Calculated properties

At the r²SCAN level, C49 HfSi2 (Cmcm) shows a mean interband ε2 from 800 to 2500 nm of 27. At the HSE06 level, CoP3O9 (P-1, triclinic) shows a sizes of the largest moments within atomic spheres (Co) of 3.11 μB and a sizes of the largest moments within atomic spheres (O) of 0.14 μB.